When AlV₄GeC₂ (No. 187) (gap: HSE06, wavelength: 193, period: 100, width: 30, height: 150) is calculated with Meep, on r2SCAN, the wire-grid polarizer extinction ratio at 193 nm is 23.6 dB and the 193 nm transmittance as a wire-grid polarizer is 39 %. When AlGaCu₂Se₂S₂ (No. 5) is calculated with Meep, on r2SCAN with the gap of HSE06, the wire-grid polarizer extinction ratio at 193 nm is 36.1 dB and the 193 nm transmittance as a wire-grid polarizer is 21 %. We ran Meep, on r2SCAN on Mo4N3 (Imm2) and found that its wire-grid polarizer extinction ratio at 193 nm is 23.7 dB and its 193 nm transmittance as a wire-grid polarizer is 33 %. When YRh3As2 (C2/m) is calculated with Meep, on r2SCAN, the wire-grid polarizer extinction ratio at 193 nm is 25.0 dB and the 193 nm transmittance as a wire-grid polarizer is 28 %. When Tl2PbO4 (Pnma) is calculated with Meep, on r2SCAN with the gap of HSE06, the wire-grid polarizer extinction ratio at 193 nm is 32.6 dB and the 193 nm transmittance as a wire-grid polarizer is 27 %. We ran Meep, on r2SCAN+rVV10 with the gap of HSE06 on Bi4SnTe7 (P-3m1) and found that its wire-grid polarizer extinction ratio at 193 nm is 9.0 dB and its 193 nm transmittance as a wire-grid polarizer is 23 %. We ran Meep, on r2SCAN with the gap of HSE06 on IrAc₆O₁₂ (No. 148) and found that its wire-grid polarizer extinction ratio at 193 nm is 21.4 dB and its 193 nm transmittance as a wire-grid polarizer is 34 %. When CoK₆Se₄ (No. 186) is calculated with Meep, on r2SCAN with the gap of HSE06, the wire-grid polarizer extinction ratio at 193 nm is 23.9 dB and the 193 nm transmittance as a wire-grid polarizer is 32 %. We ran Meep, on r2SCAN+U with the gap of HSE06 on V₃Hf₂Li₃O₁₀ (No. 2) (gap: HSE06, wavelength: 193, period: 100, width: 30, height: 150) and found that its wire-grid polarizer extinction ratio at 193 nm is 9.2 dB and its 193 nm transmittance as a wire-grid polarizer is 57 %. We ran Meep, on r2SCAN on CuZr₄P (No. 124) and found that its wire-grid polarizer extinction ratio at 193 nm is 20.7 dB and its 193 nm transmittance as a wire-grid polarizer is 30 %. When B1 YSb is calculated with Meep, on r2SCAN+rVV10, the wire-grid polarizer extinction ratio at 193 nm is 20.6 dB and the 193 nm transmittance as a wire-grid polarizer is 28 %. We ran Meep, on r2SCAN+U with the gap of HSE06 on orthorhombic CrVO4 (Cmcm) (gap: HSE06, wavelength: 193, period: 100, width: 30, height: 300) (remark: a lower bound) and found that its wire-grid polarizer extinction ratio at 193 nm is 57.7 dB. When CdAuLa (No. 189) (gap: HSE06, wavelength: 193, period: 100, width: 30, height: 150) is calculated with Meep, on PBEsol, the wire-grid polarizer extinction ratio at 193 nm is 14.6 dB and the 193 nm transmittance as a wire-grid polarizer is 27 %. When inverse Heusler Fe2CoSi (F-43m) is calculated with Meep, on r2SCAN, the wire-grid polarizer extinction ratio at 193 nm is 29.1 dB and the 193 nm transmittance as a wire-grid polarizer is 27 %. We ran Meep, on r2SCAN on NiAs-type CuSn (P63/mmc) and found that its wire-grid polarizer extinction ratio at 193 nm is 8.8 dB and its 193 nm transmittance as a wire-grid polarizer is 26 %. We ran Meep, on r2SCAN with the gap of HSE06 on Sr2ZnSi2O7 (P-421m) and found that its wire-grid polarizer extinction ratio at 193 nm is 0.4 dB and its 193 nm transmittance as a wire-grid polarizer is 94 %. When spinel Ga₂ZnO₄ (No. 227) is calculated with Meep, on r2SCAN with the gap of HSE06, the wire-grid polarizer extinction ratio at 193 nm is 7.2 dB and the 193 nm transmittance as a wire-grid polarizer is 64 %. We ran Meep, on r2SCAN with the gap of HSE06 on ZrSrNaSbO₆ (No. 216) and found that its wire-grid polarizer extinction ratio at 193 nm is 2.0 dB and its 193 nm transmittance as a wire-grid polarizer is 81 %. We ran Meep, on r2SCAN with the gap of HSE06 on V₂SiO₅ (No. 2) and found that its wire-grid polarizer extinction ratio at 193 nm is 14.6 dB and its 193 nm transmittance as a wire-grid polarizer is 45 %. We ran Meep, on r2SCAN+rVV10 on Sn₂Cu₂Ba (No. 12) and found that its wire-grid polarizer extinction ratio at 193 nm is 10.5 dB and its 193 nm transmittance as a wire-grid polarizer is 26 %. We ran Meep, on r2SCAN on Co (No. 229) and found that its wire-grid polarizer extinction ratio at 193 nm is 13.8 dB and its 193 nm transmittance as a wire-grid polarizer is 25 %. When BiSnMg₁₄ (No. 187) is calculated with Meep, on r2SCAN, the wire-grid polarizer extinction ratio at 193 nm is -1.7 dB and the 193 nm transmittance as a wire-grid polarizer is 30 %. We ran Meep, on r2SCAN+rVV10 on NdZnBi2 (P4/nmm) and found that its wire-grid polarizer extinction ratio at 193 nm is 10.6 dB and its 193 nm transmittance as a wire-grid polarizer is 27 %. When WNiSr₂O₆ (No. 87) is calculated with Meep, on r2SCAN+U with the gap of HSE06, the wire-grid polarizer extinction ratio at 193 nm is 20.7 dB and the 193 nm transmittance as a wire-grid polarizer is 27 %.